{"formula": "In2PdLi", "sg": "Fm-3m, #225", "xc": "DFT (LDA)", "lowest zone-center optical phonon frequency (negative if imaginary) [cm^-1]": 129.8}
{"formula": "HgLiAs", "sg": "F-43m, #216", "xc": "PBEsol+D3", "lowest zone-center optical phonon frequency (negative if imaginary) [cm^-1]": 142.4}